We ran phonons alone in r2SCAN, at 300 K on Heusler ScCu₂Ga and found that its r2SCAN electron mean free path at 300 K, including any spin-orbit correction is 8.1 nm and its ρph(300 K) from r2SCAN with any SOC correction is 17.49 μΩ·cm. We ran r2SCAN meta-GGA on tetragonal Mg₂Pd₃Au (space group P4/mmm) and found that its spin polarization P of the electric current (P < 0 for minority spin) is 0.00 %, its smallest unscreened plasma frequency for any polarisation direction is 4.54 eV, its maximum directional plasma frequency ωp,max is 5.71 eV, its resistivity scaling figure of merit ρ0 × λ is 14.4 10⁻¹⁶ Ω m², its resistivity times electron mean free path along the axis where the product is smallest is 12.4 10⁻¹⁶ Ω m² and its resistivity times electron mean free path along the axis where the product is largest is 21.0 10⁻¹⁶ Ω m². When rhombohedral Sc₈ZrN₆ (space group R3̄) is calculated with r2SCAN meta-GGA, the bulk modulus is 133 GPa. When hexagonal PmSe (space group P6₃/mmc) is calculated with r2SCAN+rVV10, the shear elastic modulus is 40 GPa and the tensile modulus is 102 GPa. When rucklidgeite (PbBi₂Te₄) is calculated with HSE06 hybrid DFT, the calculated Eg (direct) is 0.80 eV. We ran r2SCAN+rVV10 on a (011)-oriented orthorhombic NbI₄ surface (space group Cmc2₁) and found that its γ_surf is 0.17 J m⁻². When tetragonal CuCd₂AlSe₄ (space group I4̄) is calculated with HSE06 hybrid DFT, the calculated Eg (direct) is 1.64 eV. We ran HSE06 hybrid DFT on half-Heusler TaRuSb and found that its calculated Eg (direct) is 2.59 eV and its calculated E_gap with SO coupling is 1.28 eV. When triclinic Pb₄La₂O₇ (space group P1̄) is calculated with r2SCAN+rVV10, the bulk modulus is 33 GPa. When rhombohedral Tb₂Fe₅Co₁₂ (space group R3̄m) is calculated with r2SCAN meta-GGA, the formation energy per atom is -0.09 eV per atom. We ran r2SCAN+U on triclinic Gd₂Mo₄O₁₅ (space group P1̄) and found that its D_calc is 4.88 g/cm3 and its energy relative to competing phases is 1 meV per atom. When tetragonal Y₃Ge₂ (space group P4/mbm) is calculated with optB86b-vdW, the formation energy per atom is -0.86 eV per atom.